DFT results

PdAg₃(001) (I4/mmm) by DFT (r2SCAN) → surface energy 1.19 J/m2
Hf₉TiSnO₂₁ (P1̄) by hybrid DFT (HSE06) → calculated least direct gap 2.69 eV